DFT results

DFT-r2SCAN predicts that Ru₃Ti₂Ge (P-3m1, #164) has an incompressibility of 242 GPa.

DFT-r2SCAN predicts that ordered Sc₀.₅Al₀.₅N (Pna2₁, #33) has a hydrostatic piezoelectric coefficient dh of 14.5 pC/N, a lowest principal piezoelectric d coefficient (E ∥ polar axis) of -19.9 pC/N, a max. piezoelectric shear coefficient d_shear of 52.8 pC/N, a maximum thickness-shear electromechanical coupling coefficient k² of 41.1 % and a figure of merit for sensing in a substrate-clamped film of 18.5 GV/m.

DFT-r2SCAN predicts that palladium(IV) oxide (Fd-3m, #227) has a ΔHf of -0.42 eV atom⁻¹.

r²SCAN+rVV10 predicts that PtS2 (R-3m) has an incompressibility of 48 GPa.

DFT-r2SCAN gives the (331) surface of ScGa7P8 (F-43m) (remark: may be polar) a surface formation energy of 1.10 J/m².

DFT-HSE06 gives sodium tetrahydridoborate (P4₂/nmc, #137) a theoretical Eg of 7.59 eV.

DFT-r2SCAN predicts that the (221) surface of ZnF2 (Pbcn) has a surface formation energy of 0.66 J/m².

DFT-r2SCAN gives Ta₂Ti₂MgN₆ (C2/m, #12) a ΔHf of -1.46 eV atom⁻¹.